| Compound | Symmetry | Case | Theory | Result |
|---|---|---|---|---|
| ordered NiP0.5As0.5 | Amm2 | under biaxial strain of -1.5% in the (001) plane | GGA-PBEsol | longest distance from P to its first shell of neighbours 2.362 Å; strain normal to the (001) plane 1.739 % |
| Al3P2As | Imm2 | - | LDA | longest distance from P to its first shell of neighbours 2.367 Å |
| ordered GaP0.5As0.5 | Pm | under biaxial strain of +2.4% in the (010) plane | LDA | longest distance from P to its first shell of neighbours 2.418 Å; strain normal to the (010) plane -1.176 % |
| GeSi2P4 | P21/m | +2.4% biaxial strain in the (100) plane | GGA-PBEsol | longest distance from P to its first shell of neighbours 2.376 Å; strain normal to the (100) plane -2.396 % |
| MnPS3 (manganese phosphorus trisulfide) | C2/m | under biaxial strain of -1% in the (001) plane | rev-vdW-DF2 | longest distance from P to its first shell of neighbours 2.215 Å; strain normal to the (001) plane 0.399 % |
| TaNbAsP | Imm2 | +3% uniaxial strain along [100] | GGA-PBEsol | longest distance from P to its first shell of neighbours 2.563 Å; mean transverse strain -0.914 % |
| GaB3N2P2 | Pmm2 | at 2 GPa | rVV10 | longest distance from P to its first shell of neighbours 2.042 Å; change in volume -5.362 % |
| Ga2B3P5 | Imm2 | uniaxially strained by +2.4% along [001] | GGA-PBEsol | longest distance from P to its first shell of neighbours 2.053 Å; mean transverse strain -0.569 % |
| GaAlPAs | Pmm2 | -2.4% uniaxial strain along [010] | GGA-PBEsol | longest distance from P to its first shell of neighbours 2.377 Å; mean transverse strain 0.587 % |
| P | Cmce | at 1 GPa | PBE+D3(BJ) | longest distance from P to its first shell of neighbours 2.250 Å; change in volume -3.593 % |
| In3Al3P4As2 | Cm | +0.8% biaxial strain in the (010) plane | GGA-PBEsol | longest distance from P to its first shell of neighbours 2.584 Å; strain normal to the (010) plane -0.564 % |
| ordered InP0.5As0.5 | Pmm2 | under biaxial strain of +4.5% in the (001) plane | GGA-PBEsol | longest distance from P to its first shell of neighbours 2.600 Å; strain normal to the (001) plane -5.241 % |